Calculated properties

Calculations on CH2NCH on the Al/Co-terminated (110) surface of CoAl with rev-vdW-DF2 yield a shortest C–Co bond length between adsorbate and surface of 1.85 Å, a shortest C–Al bond length between adsorbate and surface of 2.39 Å, a shortest N–Co bond length between adsorbate and surface of 1.95 Å, a shortest N–Al bond length between adsorbate and surface of 1.99 Å, a longest C-H bond length in the adsorbate of 1.11 Å and a longest C-N bond length in the adsorbate of 1.41 Å. Calculations on C2H4 adsorbed on the clean Co(0001) surface (molecularly adsorbed at 1.19 per nm²) with rev-vdW-DF2 yield a shortest bond from adsorbate C to surface Co of 2.05 Å.